Formula, Method, Remark, Result
Fm-3m ZrN(100) on Ia-3 La2O3(110), r2SCAN+rVV10, this method failed a lab check: work of separation, W_sep 1.12 J m-2
rhombohedral MoS₂(0001) on orthorhombic Mg₂PN₃(100), r2SCAN+rVV10 with HSE06 band edges, -, barrier height for holes going from MoS₂ to Mg₂PN₃ -0.46 eV; barrier height for electrons going from Mg₂PN₃ to MoS₂ -4.20 eV
monoclinic Al₂O₃(100) on tetragonal InGaP₂(001) [zincblende (100)], r2SCAN+rVV10 with HSE06 band edges, -, barrier height for holes going from Al₂O₃ to InGaP₂ -3.56 eV; barrier height for electrons going from InGaP₂ to Al₂O₃ 1.30 eV
Hf₅Si₃/GaN(101̄0) stack, r2SCAN meta-GGA, -, interfacial energy γ 0.96 J m-2
"crystalline Ta₃HfC₄ on an a-Al₂O₃ substrate, with 7 interfacial O atoms per nm²", r2SCAN meta-GGA, a learned potential made the glass, separated-electrode WF 4.896 eV
cubic Dy₂O₃(110)/cubic Gd₂O₃(110) stack, r2SCAN+rVV10, -, W_sep 3.05 J m-2; shortest interfacial contact distance 2.24 Å; interface dipole Δ 0.34 eV
MoS₂ monolayer–a-La₀.₆Ta₀.₄O₁.₉ interface, dielectric-dependent PBE0, a learned potential made the glass; this method failed its lab check, theoretical gate dielectric bandgap 5.873 eV
"largely disordered HfIr on an a-Al₂O₃ substrate, with 7 interfacial O atoms per nm²", r2SCAN with HSE06 band edges, a learned potential made the glass; doubtful, hole injection barrier 4.441 eV
P63mc InN(10-10) on P-3m1 BaMg2As2(10-11), r2SCAN+rVV10, -, W_sep 1.23 J m-2; shortest interfacial contact distance 2.00 Å; interface dipole Δ 1.33 eV
amorphous Al2Ba2O5 on GaN, r2SCAN with hybrid band edges, a learned potential made the glass, valence band offset (hole barrier) 0.697 eV
Li(110) on a N-terminated Ta₂N(112̄1) substrate, r2SCAN+rVV10, -, W_sep 2.04 J m-2; work of adhesion (limited to the metal's work of cohesion) 1.10 J m-2; equilibrium contact angle 0 degrees; separation between the metal and substrate slabs 1.25 Å
Pt(001) on LiGaO2(010) (β-NaFeO2 structure), r2SCAN+rVV10, this method failed a lab check: a work of adhesion's change between two substrates, W_sep 1.67 J m-2; work of adhesion (limited to the metal's work of cohesion) 1.67 J m-2; equilibrium contact angle 109 degrees